{"compound": "Pt2NiCu5", "space_group": "Pmmm", "system": "v_Cu⁰ (site 3 of 4), 32-atom cell, from the pure elements", "method": "MACE-MPA-0 (machine-learned potential)", "formation energy E_f [eV]": 1.22}
{"compound": "Al2PAs", "space_group": "Pca21", "system": "Ge substituting for As, 1 in 8", "method": "LDA", "computed maximum bandgap in the neighbourhood of the Fermi energy [eV]": 0.447, "computed gap between the highest occupied and lowest unoccupied levels [eV]": 0.000}
{"compound": "MgY2F8 (001)", "space_group": "C2/m", "system": "4.3 Å film", "method": "HISS", "ionization potential [eV]": 11.85}
{"compound": "HfIrIn (10-10)", "space_group": "P-62m", "system": "8.8 Å film", "method": "r2SCAN+SOC", "specific surface energy [J/m^2]": 1.90}